[harmonic transition-state theory on r²SCAN+rVV10//rev-vdW-DF2] the reaction HCOOH* → HCOO* + H* on Rh(111) precovered with 6.0 CO per nm², 1.01 nm² cell (remark: the same calculation in rev-vdW-DF2 missed its lab check on clean surfaces' barriers; the slab's lower magnetic state isn't used): log10(kf/s⁻¹) at 200 °C = 8.0, log10(kf/s⁻¹) at 300 °C = 8.7, log10(kf/s⁻¹) at 400 °C = 9.2, log10 of the reverse rate constant in s⁻¹ at 300 °C, per site at unit coverages = 4.2
[ωB97M-V//ωB97X-D3(BJ)] the gas-phase dissociative ionization e⁻ + GeOI2 → GeOI + I⁺ + 2 e⁻ (remark: not checked against measurements): 0 K thermochemical threshold energy = 12.24 eV
[ωB97M-V//ωB97X-D3(BJ)] gaseous Sn(O)Me2, name: dimethyloxotin (remark: not checked against measurements; the ion is at best metastable): IE_ad = 8.13 eV
[RPBE//rev-vdW-DF2] cyclo[C(C(CH)(CH3))CCHC(CH3)(O)CHCH] adsorbed on Ru(10-11) (remark: the same calculation in rev-vdW-DF2 missed its lab check): E_f [CH4(g)/H2O(g)/H2(g) reference] = 11.33 eV
[B3LYP-D4/C-PCM with no outer waters] monoanion [Ru(HO2)(OH)4(H2O)]⁻ in water solution, octahedral, triplet, ligand bound by 1 O, protonated at O; ligand, in any protonation state: peroxide: highest harmonic frequency = 3797 cm^-1
[r²SCAN-D4//ωB97X-D3(BJ)] gas-phase reaction ZrCl4 + HCOOH → Zr(HCOO)Cl3 + HCl (remark: the same calculation in ωB97M-V missed its lab check on transition metals' reaction enthalpies): reaction enthalpy ΔHr (298 K) = 1.2 kJ/mol
[HSE06 on r²SCAN geometries] amorphous In-Ga-Zn-O (In:Ga:Zn = 1:1:4), Zn atom (bonded to 4 O; 3.74 Å from the defect) at an O vacancy holding one H (charge -1; as H on metal; the missing O was bonded to 4 Zn; nearest metals Zn at 1.5 Å, Zn at 1.7 Å, In at 2.1 Å, Zn at 2.7 Å and Zn at 3.3 Å) (remark: such values missed their lab check; a learned potential made the glass; it may ionize in a larger cell; metals trap two of the electrons, and in HSE06 such forms are almost never as stable as charge +1): nuclear quadrupole coupling constant C_Q of ⁶⁷Zn = -15.2 MHz
[transition-state theory on optB88-vdW//r²SCAN+rVV10] bare Mo(110) surface, MoCl5 adsorbed on a full inhibitor layer of trimethylamine (bound by NMe3 → C3H8N* + ½ H2; 3.3 per nm²), in-plane cell area 1.54 nm² (remark: not checked against measurements; the inhibitors move aside, over an unknown barrier; with estimated vibrations): Arrhenius E_des for intact molecular desorption at 400 °C = 3.78 eV, log10(k_des/s⁻¹) for molecular desorption at 250 °C = -18.4, log10(k_des/s⁻¹) for molecular desorption at 400 °C = -10.3, log10(k_des/s⁻¹) for molecular desorption at 550 °C = -5.1